tetragonal CrTiWO6 (space group P42nm, no. 102) | r2SCAN+U | hull distance 6 meV atom⁻¹ | mass density 6.62 g cm⁻³
orthorhombic TaRhSi (space group Pnma, no. 62) | r2SCAN + SOC (remark: The undoped crystal's own electrons and holes change the coefficient by 10 μV/K or more up to 10²¹ per cm³ at 300 K, up to 10²¹ at 600 K and up to 10²¹ at 900 K, and the second set's often at heavier doping and lower temperature too. Those values hang on the overlap, and on giving electrons and holes the same relaxation time. HSE06 gives these bands no gap) | σ/τ (undoped, 300 K) 53 ×10¹⁸ per Ω m s | σ/τ (undoped, 600 K) 55 ×10¹⁸ per Ω m s | σ/τ (undoped, 900 K) 58 ×10¹⁸ per Ω m s